formula, symmetry, system, functional, remark, specific surface energy [J m-2]
(100)-oriented monoclinic ordered AgIn₀.₅Ga₀.₅SeTe surface, C2, film thickness 15.6 Å, SOGGA, doubtful: it includes the strain energy of another functional's geometry, 0.53
(110)-oriented tetragonal PtSnO₄ surface, I4₁md, film thickness 6.9 Å, HISS+SOC, doubtful: it includes the strain energy of another functional's geometry, 1.93
(100)-oriented tetragonal AgSr₈ surface, I4/mmm, film thickness 20.5 Å, DFT-PBEsol, -, 0.36
(110)-oriented tetragonal Ta₂Ti surface, I4/mmm, film thickness 9.3 Å, DFT-PBEsol, -, 2.31